Simulation summary

When a neutral Vac_P center (next to 2 Mo, 1 Nb and 3 Ta) in TaNbMoP₃ in Cm (36-site supercell) is calculated with r2SCAN+SOC, the near-Fermi-level density of states (DOS, window half-width ≈ 0.4 eV) is 0.422 states/eV per atom.

We ran r2SCAN0 on Sb substituting for Si in CaAl2SiO6 in Cc (1 in 4) (remark: doubtful) and found that its calculated largest E_g near the Fermi energy is 2.943 eV.

When a neutral Vac_In center (site 3 of 3) in a sheet of In₇GaSe₈ (32-site supercell) is calculated with sX-LDA, the calculated largest E_g near the Fermi energy is 1.080 eV and the calculated energy of the lowest unoccupied state relative to the highest occupied state is 0.000 eV.

When AlGaTeSe₄ in I4̄ is calculated with HSE06, the E_form is -0.61 eV atom⁻¹.

When the Ga₃BN₃P (112̄0) surface in P3m1 (6.4 Å thick) is calculated with WC, the VBM depth below vacuum is 5.18 eV.

When BaSr₃Cu₂O₆ in C2 is calculated with MACE-MPA-0 (machine-learned potential), the transverse elastic wave velocity in the polycrystal is 3.032 km s⁻¹ and the θ_D from elastic constants is 401.8 K.

We ran PBEsol on Pb substituting for Al in Heusler MnFe2Al in Fm-3m (1 in 8) (remark: not the ground state) and found that its near-Fermi-level density of states (DOS, window half-width ≈ 0.4 eV) is 0.878 states/eV per atom, its spin polarization P close to the Fermi level is 72.20 %, its total magnetic moment per cell is 17.08 μ_B and its largest single-site spin moment (m_max) is 2.331 μ_B.

When a neutral Ca_Al center in CaZn₂Al₂ in I4/mmm (25-site supercell) is calculated with r2SCAN, the avg. 1NN radial relaxation around the defect (+ outward, − inward) is 0.141 angstrom and the greatest distance moved by any host atom is 0.201 angstrom.

When an Ag_As center in Cu₃AsSe₄ in I4̄2m (1-in-4 replacement) is calculated with r2SCAN, the a is 5.557 angstrom, the lattice parameter c is 11.10 angstrom, the average nearest-neighbor distance at the 4-coordinate dopant site is 2.542 angstrom and the relative variation of the volume per atom is -0.007 %.

We ran r2SCAN on an Au_Cu center in NiAs-type SnCu in P6₃/mmc (1-in-16 replacement) and found that its substitutional energy is -0.27 eV.

We ran PBEsol on SrZnGa3 in Fmm2 and found that its B_0 is 57 GPa.

We ran PBEsol on GaMoO₄F in P4/nmm and found that its orientationally averaged effective hole mass (harmonic average) is 2.340 m₀, its VRH shear modulus G is 47.24 GPa, its Hill-averaged Young's modulus is 122.8 GPa, its second-order elastic constant C11 is 220.6 GPa and its second-order elastic constant C12 is 77.22 GPa.

When the (100) surface of Ra2TeF2 in I4/mmm (8.9 Å film) is calculated with HSE06, the E_vac − E_CBM is 1.59 eV.

When the SrTlO₂Br (010) surface in P2₁/m (8.7 Å thick) is calculated with optPBE-vdW, the E_vac − E_CBM is 3.67 eV.

We ran r2SCAN on HfNb3In2 in P1 and found that its E_form is -0.07 eV atom⁻¹.

When the Mg₂La₈In (001) surface in C2/m (7.6 Å thick) is calculated with r2SCAN+SOC, the electron work function is 2.94 eV.